{"formula": "monoclinic ZrO2", "sg": "P21/c, no. 14", "case": "defect pair of a substitutional niobium impurity at the zirconium site and a substitutional lanthanum impurity at the zirconium site, charge +1, spin 1/2, about C1 symmetry, nucleus: Nb with 7 O at 1.87 to 2.30 Å, part of the defect, 4.65 Å from the atom with the most spin", "xc": "PBEsol on HSE06 geometries", "remark": "not checked against measurements; a lower, rearranged state exists; the sign means little, as η is near 1", "quadrupole coupling eQVzz/h of ⁹³Nb [MHz]": -74.6}
{"formula": "monoclinic HfO2", "sg": "P21/c", "case": "Nb on Hf's site next to Zr on Hf's site, charge 0, spin 1/2, about C1 symmetry, nucleus: Nb with 7 O at 2.00 to 2.26 Å, part of the defect and with the most spin", "xc": "PBEsol on HSE06 geometries", "remark": "not checked against measurements", "quadrupole coupling eQVzz/h of ⁹³Nb [MHz]": 104}
{"formula": "rutile SnO2", "sg": "P42/mnm, no. 136", "case": "defect pair of a substitutional zinc impurity at the tin site and a substitutional niobium impurity at the tin site, charge +1, spin 1, about C1 symmetry, nucleus: Nb with 6 O at 1.83 to 2.10 Å, part of the defect, 4.89 Å from the atom with the most spin", "xc": "PBEsol on HSE06 geometries", "remark": "not checked against measurements; not a gapped ground state in this method; the sign means little, as η is near 1", "quadrupole coupling eQVzz/h of ⁹³Nb [MHz]": -42.2}
{"formula": "4H-SiC", "case": "substitutional niobium impurity at the silicon site, 4H polytype, charge 0, spin 1/2, on the quasi-cubic site of Si, about C1 symmetry, nucleus: Nb with 4 C at 2.02 to 2.12 Å, part of the defect and with the most spin", "xc": "DFT-HSE06", "remark": "not checked against measurements; not fully relaxed", "quadrupole coupling eQVzz/h of ⁹³Nb [MHz]": -55.3, "field-gradient asymmetry η": 0.61}